Simulation summary

PBEsol+DMFT predicts that AgCr2BiBr8 in I422 (remark: not the ground state) has a max. long-lived d moment (PM state) of 4.050 μ_B and a largest instantaneous d-shell moment m_inst of 4.115 μ_B.

PBEsol+DMFT gives CdCuOS in P4/nmm (-0.75% biaxial strain in the (100) plane) a max. long-lived d moment (PM state) of 0.717 μ_B and a largest instantaneous d-shell moment m_inst of 0.880 μ_B.

PBEsol+DMFT gives 1T-palladium diselenide a max. long-lived d moment (PM state) of 0.018 μ_B, a largest instantaneous d-shell moment m_inst of 0.954 μ_B and a quasiparticle mass renormalization of 1.033.

PBEsol+DMFT predicts that MoVTe₄ in P6̄m2 (-4.5% uniaxial strain along [1-100], other dimensions held) has a max. long-lived d moment (PM state) of 0.751 μ_B, a largest instantaneous d-shell moment m_inst of 2.007 μ_B and a quasiparticle mass renormalization of 1.665.

PBEsol+DMFT predicts that MnCo2Sn in Fm-3m (-3% biaxial strain in the (001) plane) has a max. long-lived d moment (PM state) of 3.481 μ_B and a largest instantaneous d-shell moment m_inst of 3.643 μ_B.

PBEsol+DMFT gives NbAlN₂ in I4₁/amd a max. long-lived d moment (PM state) of 0.109 μ_B, a largest instantaneous d-shell moment m_inst of 1.606 μ_B and a quasiparticle mass renormalization of 1.122.

PBEsol+DMFT predicts that Fe4Cu5 in I4/mmm has a max. long-lived d moment (PM state) of 1.988 μ_B and a largest instantaneous d-shell moment m_inst of 2.433 μ_B.

PBEsol+DMFT predicts that LaNiIn₂Si in Imm2 (on the lattice of LaPdIn2Si) has a max. long-lived d moment (PM state) of 0.039 μ_B, a largest instantaneous d-shell moment m_inst of 0.975 μ_B and a quasiparticle mass renormalization of 1.140.

PBEsol+DMFT gives NiPSe in P3m1 a max. long-lived d moment (PM state) of 0.042 μ_B, a largest instantaneous d-shell moment m_inst of 1.036 μ_B and a quasiparticle mass renormalization of 1.063.

PBEsol+DMFT predicts that RuRh₂Ag in P4/mmm has a max. long-lived d moment (PM state) of 0.182 μ_B, a largest instantaneous d-shell moment m_inst of 1.625 μ_B and a quasiparticle mass renormalization of 1.220.

PBEsol+DMFT gives Ni₃Zn in P4/mmm a max. long-lived d moment (PM state) of 0.291 μ_B, a largest instantaneous d-shell moment m_inst of 1.030 μ_B and a quasiparticle mass renormalization of 1.987.

PBEsol+DMFT predicts that BVO₄ in I4₁/amd has a max. long-lived d moment (PM state) of 0.040 μ_B and a largest instantaneous d-shell moment m_inst of 1.464 μ_B.